Simulation summary

fluorinated w-ZnO(10$\bar{1}$0) (11.9 F/nm²), ligand transfer F* + NbCl5 → Cl* + NbFCl4, which hands Cl to a top Zn atom (originally bonded to 4 F and 1 O), 1.34 nm² surface cell / HSE06-D3(BJ)//r2SCAN+rVV10 (remark: r2SCAN+rVV10 missed its lab check on barriers; a higher saddle may lie on the way; a lower path may exist; much of the barrier may be the way back from a partly reacted state; the surface is metastable, as it has a lower form) / TS energy relative to separated reactants: -1.46 eV / E$_a$,rev (from the adsorbed products): 0.41 eV / largest cumulative energy rise from any state to a later one on the reaction and desorption pathway: 1.08 eV